Computed values

ZrHfCN (Cm), +1% (010) biaxial strain
functional: r2SCAN meta-GGA
unit-cell parameter a: 10.93 angstrom
unit cell dimension b: 3.245 angstrom
c-axis lattice parameter: 5.706 angstrom
crystal density: 9.859 g cm⁻³
average distance from each atom to its closest neighbor: 2.298 angstrom
min. Zr–1NN distance: 2.297 angstrom

GaAs
functional: GGA-PBE
unit-cell parameter a: 5.768 angstrom
crystal density: 5.007 g cm⁻³
average distance from each atom to its closest neighbor: 2.498 angstrom
min. Ga–1NN distance: 2.498 angstrom
maximum first-shell Ga–neighbour separation r<sub>max</sub>: 2.498 angstrom
experiment: a = 5.65 Å (unstrained), density 5.31 g/cm³ (crystalline)

NbZr<sub>2</sub>O<sub>6</sub> (P-3m1)
functional: GGA-PBE
unit-cell parameter a: 3.592 angstrom
c-axis lattice parameter: 8.795 angstrom
crystal density: 6.274 g cm⁻³
average distance from each atom to its closest neighbor: 2.183 angstrom

CsSc<sub>3</sub>Au<sub>2</sub>Te<sub>6</sub> (C2/m), -0.75% [010] uniaxial strain
functional: DFT-LDA
unit-cell parameter a: 17.30 angstrom
unit cell dimension b: 4.115 angstrom
c-axis lattice parameter: 10.35 angstrom
crystal density: 6.883 g cm⁻³
average distance from each atom to its closest neighbor: 2.853 angstrom
min. Sc–1NN distance: 2.810 angstrom

Mg<sub>2</sub>In<sub>2</sub>O<sub>5</sub> (P6<sub>3</sub>/mmc), +2% (11-20) biaxial strain
functional: r2SCAN meta-GGA
unit-cell parameter a: 3.483 angstrom
c-axis lattice parameter: 23.10 angstrom
crystal density: 5.002 g cm⁻³
average distance from each atom to its closest neighbor: 2.029 angstrom
min. In–1NN distance: 1.988 angstrom
maximum first-shell In–neighbour separation r<sub>max</sub>: 2.301 angstrom

SnO (Pmn2<sub>1</sub>), +1% [001] uniaxial strain
functional: PBE+D3(BJ)
unit-cell parameter a: 3.342 angstrom
unit cell dimension b: 5.701 angstrom
crystal density: 5.942 g cm⁻³
average distance from each atom to its closest neighbor: 2.148 angstrom
min. O–1NN distance: 2.148 angstrom
maximum first-shell O–neighbour separation r<sub>max</sub>: 2.160 angstrom
experiment: unstrained SnO (P4/nmm): density 6.45 g/cm³ (given as specific gravity)

Ga<sub>2</sub>AlSb<sub>3</sub> (Imm2), +3% [100] uniaxial strain
functional: GGA-PBE
unit-cell parameter a: 4.545 angstrom
unit cell dimension b: 13.19 angstrom
c-axis lattice parameter: 6.119 angstrom
crystal density: 4.814 g cm⁻³
average distance from each atom to its closest neighbor: 2.693 angstrom
min. Al–1NN distance: 2.700 angstrom

SrZrC<sub>2</sub>I<sub>2</sub> (Cm), +1.6% (001) biaxial strain
functional: PBE+D3(BJ)
unit-cell parameter a: 7.357 angstrom
unit cell dimension b: 3.919 angstrom
c-axis lattice parameter: 10.33 angstrom
crystal density: 5.101 g cm⁻³
average distance from each atom to its closest neighbor: 2.281 angstrom
min. Zr–1NN distance: 2.198 angstrom

Sn<sub>5</sub>SbAs<sub>6</sub> (Cm), -1% (100) biaxial strain
functional: GGA-PBE
unit-cell parameter a: 7.348 angstrom
unit cell dimension b: 11.93 angstrom
c-axis lattice parameter: 7.791 angstrom
crystal density: 6.221 g cm⁻³
average distance from each atom to its closest neighbor: 2.708 angstrom
min. Sb–1NN distance: 2.691 angstrom

Bi<sub>4</sub>AsTe<sub>4</sub>I (C2/m), +1% (100) biaxial strain
functional: PBE+D3(BJ)
unit-cell parameter a: 19.83 angstrom
unit cell dimension b: 4.377 angstrom
c-axis lattice parameter: 7.695 angstrom
crystal density: 7.747 g cm⁻³
average distance from each atom to its closest neighbor: 3.076 angstrom
min. I–1NN distance: 3.273 angstrom

CrNbCSi (R3m), external pressure of 4.5 GPa
functional: GGA-PBEsol
unit-cell parameter a: 2.944 angstrom
c-axis lattice parameter: 19.07 angstrom
crystal density: 6.439 g cm⁻³
average distance from each atom to its closest neighbor: 2.149 angstrom
min. Cr–1NN distance: 1.935 angstrom
maximum first-shell Cr–neighbour separation r<sub>max</sub>: 1.935 angstrom

ordered In<sub>0.25</sub>Ga<sub>0.75</sub>P<sub>0.5</sub>As<sub>0.5</sub> (Amm2)
functional: DFT-LDA
unit-cell parameter a: 3.969 angstrom
unit cell dimension b: 7.925 angstrom
c-axis lattice parameter: 11.25 angstrom
crystal density: 5.026 g cm⁻³
average distance from each atom to its closest neighbor: 2.395 angstrom

NaLaZr2O6 (I-42m)
functional: r2SCAN meta-GGA
unit-cell parameter a: 5.701 angstrom
c-axis lattice parameter: 8.346 angstrom
crystal density: 5.391 g cm⁻³
average distance from each atom to its closest neighbor: 2.182 angstrom

ZrNb<sub>5</sub>N<sub>6</sub> (Cmmm), external pressure of 12 GPa
functional: r2SCAN meta-GGA
unit-cell parameter a: 4.370 angstrom
unit cell dimension b: 13.21 angstrom
c-axis lattice parameter: 4.398 angstrom
crystal density: 8.369 g cm⁻³
average distance from each atom to its closest neighbor: 2.166 angstrom
min. N–1NN distance: 2.142 angstrom

211 MAX phase Nb<sub>2</sub>AlC, +1.6% (11-20) biaxial strain
functional: GGA-PBEsol
unit-cell parameter a: 3.119 angstrom
c-axis lattice parameter: 14.06 angstrom
crystal density: 6.386 g cm⁻³
average distance from each atom to its closest neighbor: 2.352 angstrom
min. C–1NN distance: 2.171 angstrom
maximum first-shell C–neighbour separation r<sub>max</sub>: 2.190 angstrom
experiment: unstrained Nb2AlC (MAX phase, P63/mmc): a = 3.1, c = 13.8 Å; unstrained Nb2AlC (P63/mmc): density 6.34 g/cm³ (polycrystal)

MoSnO<sub>4</sub> (Cmmm)
functional: GGA-PBE
unit-cell parameter a: 6.757 angstrom
unit cell dimension b: 6.859 angstrom
c-axis lattice parameter: 3.156 angstrom
crystal density: 6.326 g cm⁻³
average distance from each atom to its closest neighbor: 2.041 angstrom
min. O–1NN distance: 2.005 angstrom